First-principles data

DFT-PBEsol predicts that LiVSe2 [P-3m1] (at 4 GPa) has a DOS within ~0.2 eV of E$_F$ of 0.994 states/eV per atom, an average v$_F$ of 1.278 10⁵ m/s, a spin polarization near the Fermi level of 90.86 %, an elastic stiffness coefficient c$_{11}$ of 78.28 GPa, an elastic stiffness coefficient c$_{12}$ of 83.21 GPa and an elastic stiffness coefficient c$_{13}$ of 48.18 GPa.